Pd2TiIn (space group Fm-3m) / DFT-r2SCAN / total solar absorptance of a smooth, flat surface 46 % / −ε1/ε2 at 633 nm 0.00 / R(633 nm) 45 % / visible light transmittance of a film 10 nm thick 25 % / reflectivity difference ΔR between polarisations at λ = 633 nm 0 points / ratio of the second-largest to the largest principal plasma energy 1
monoclinic Rh₂In₉ (space group P2₁/c, no. 14) / DFT-r2SCAN / total solar absorptance of a smooth, flat surface 33 % / −ε1/ε2 at 633 nm 0.20 / R(633 nm) 66 % / visible light transmittance of a film 10 nm thick 13 % / reflectivity difference ΔR between polarisations at λ = 633 nm 4 points / ratio of the second-largest to the largest principal plasma energy 0.93
orthorhombic YReB₂ (space group Pnma, no. 62), wavelength: 633, thickness: 10 / DFT-r2SCAN / total solar absorptance of a smooth, flat surface 45 % / luminous transmittance T_lum at a film thickness of 10 nm 25 % / hyperbolic bandwidth 0.00 eV
orthorhombic BaMg₄P (space group Cmmm, no. 65) / DFT-r2SCAN / total solar absorptance of a smooth, flat surface 29 % / −ε1/ε2 at 532 nm 1.19 / R(532 nm) 67 % / visible light transmittance of a film 10 nm thick 37 % / reflectivity difference ΔR between polarisations at λ = 532 nm 13 points / ratio of the second-largest to the largest principal plasma energy 0.95
monoclinic Zr₂SeS₂ (space group Cc, no. 9) / DFT-r2SCAN / total solar absorptance of a smooth, flat surface 53 % / visible light transmittance of a film 200 nm thick 0.0 %
KCu2Se2 (space group I4/mmm) / r2SCAN+rVV10 / total solar absorptance of a smooth, flat surface 67 % / −ε1/ε2 at 633 nm 0.00 / R(633 nm) 12 %
tetragonal KPt₂Sn₂ (space group P4/nmm, no. 129) / r2SCAN+rVV10 / total solar absorptance of a smooth, flat surface 35 % / ratio of the second-largest to the largest principal plasma energy 1 / spectrally averaged (400–700 nm) volume-normalised absorption of a small nanosphere in water 26.1 μm² per μm³
rhombohedral NaPt₄In₄ (space group R3̄m, no. 166) / DFT-r2SCAN / total solar absorptance of a smooth, flat surface 30 % / −ε1/ε2 at 633 nm 1.00 / R(633 nm) 71 % / visible light transmittance of a film 10 nm thick 38 %
tetragonal SrZnSb₂ (space group P4/nmm, no. 129) / DFT-r2SCAN / total solar absorptance of a smooth, flat surface 52 % / −ε1/ε2 at 555 nm 0.00 / R(555 nm) 30 % / visible light transmittance of a film 10 nm thick 52 % / reflectivity difference ΔR between polarisations at λ = 555 nm 11 points / ratio of the second-largest to the largest principal plasma energy 1
rhombohedral CaZrSe₂ (space group R3̄m, no. 166) / DFT-r2SCAN / total solar absorptance of a smooth, flat surface 49 % / −ε1/ε2 at 633 nm 0.19 / R(633 nm) 50 % / luminous transmittance T_lum at a film thickness of 10 nm 51 %
orthorhombic LuMg₂Ni (space group Cmcm, no. 63) / DFT-r2SCAN / total solar absorptance of a smooth, flat surface 28 % / −ε1/ε2 at 633 nm 0.79 / R(633 nm) 71 % / visible light transmittance of a film 10 nm thick 24 % / reflectivity difference ΔR between polarisations at λ = 633 nm 11 points / mean interband contribution to Im ε between 800 and 2500 nm 51.5
rhombohedral AgSn₆As₂P (space group R3̄m, no. 166) / DFT-r2SCAN / total solar absorptance of a smooth, flat surface 20 % / −ε1/ε2 at 633 nm 1.08 / R(633 nm) 79 % / visible light transmittance of a film 10 nm thick 14 % / reflectivity difference ΔR between polarisations at λ = 633 nm 2 points / mean interband contribution to Im ε between 800 and 2500 nm 68.4
rhombohedral Sc₂Cd₆SnC (space group R3m, no. 160) / DFT-r2SCAN / total solar absorptance of a smooth, flat surface 21 % / −ε1/ε2 at 532 nm 1.07 / R(532 nm) 78 % / visible light transmittance of a film 10 nm thick 19 % / reflectivity difference ΔR between polarisations at λ = 532 nm 12 points
tetragonal BaMg₂Sn₂ (space group P4/nmm, no. 129) / DFT-r2SCAN / total solar absorptance of a smooth, flat surface 49 % / −ε1/ε2 at 532 nm 0.00 / R(532 nm) 51 % / visible light transmittance of a film 10 nm thick 22 %
Li5Pt3Sb3 (space group P63/mmc) / DFT-r2SCAN / total solar absorptance of a smooth, flat surface 46 % / −ε1/ε2 at 633 nm 0.38 / R(633 nm) 52 % / visible light transmittance of a film 10 nm thick 47 % / reflectivity difference ΔR between polarisations at λ = 633 nm 32 points / ratio of the second-largest to the largest principal plasma energy 1
cubic MgRhSn (space group F4̄3m, no. 216) / DFT-r2SCAN / total solar absorptance of a smooth, flat surface 28 % / −ε1/ε2 at 633 nm 0.82 / R(633 nm) 63 % / visible light transmittance of a film 10 nm thick 39 % / reflectivity difference ΔR between polarisations at λ = 633 nm 0 points / red-green coordinate a* minus yellow-blue coordinate b* -5
hexagonal IrB (iridium monoboride) (space group P6̄m2, no. 187) / DFT-r2SCAN / total solar absorptance of a smooth, flat surface 44 % / −ε1/ε2 at 633 nm 0.00 / R(633 nm) 53 % / visible light transmittance of a film 10 nm thick 30 % / reflectivity difference ΔR between polarisations at λ = 633 nm 25 points / mean interband contribution to Im ε between 800 and 2500 nm 32.4
orthorhombic LuSeS₂ (space group Cmcm, no. 63) / DFT-r2SCAN / total solar absorptance of a smooth, flat surface 36 % / −ε1/ε2 at 633 nm 3.32 / R(633 nm) 68 % / visible light transmittance of a film 10 nm thick 73 %
trigonal Hf₂Zr₂C₃Cl₂ (space group P3̄m1, no. 164) / r2SCAN+rVV10 / total solar absorptance of a smooth, flat surface 55 % / −ε1/ε2 at 633 nm 0.01 / R(633 nm) 28 % / visible light transmittance of a film 10 nm thick 62 % / reflectivity difference ΔR between polarisations at λ = 633 nm 36 points
tetragonal Ba₅Nb₈O₁₈ (space group P4/mmm, no. 123) / DFT-r2SCAN / total solar absorptance of a smooth, flat surface 61 % / visible light transmittance of a film 200 nm thick 1 % / ratio of the second-largest to the largest principal plasma energy 1
orthorhombic Pt₃Sb₂ (space group Ibam, no. 72) / DFT-r2SCAN / total solar absorptance of a smooth, flat surface 41 % / −ε1/ε2 at 633 nm 0.22 / R(633 nm) 58 % / visible light transmittance of a film 10 nm thick 24 %
tetragonal Ca₄Pt₃ (space group P4/mmm, no. 123) / DFT-r2SCAN / total solar absorptance of a smooth, flat surface 35 % / −ε1/ε2 at 633 nm 1.08 / R(633 nm) 72 % / visible light transmittance of a film 10 nm thick 42 %
tetragonal CaRh₂P₂ (space group I4/mmm, no. 139) / DFT-r2SCAN / total solar absorptance of a smooth, flat surface 48 % / −ε1/ε2 at 633 nm 0.02 / R(633 nm) 53 % / luminous transmittance T_lum at a film thickness of 10 nm 32 %
tetragonal Ca₂Cu₆As₅ (space group I4/mmm, no. 139) / DFT-r2SCAN / total solar absorptance of a smooth, flat surface 53 % / −ε1/ε2 at 555 nm 0.00 / R(555 nm) 48 % / visible light transmittance of a film 10 nm thick 34 % / reflectivity difference ΔR between polarisations at λ = 555 nm 29 points / ratio of the second-largest to the largest principal plasma energy 1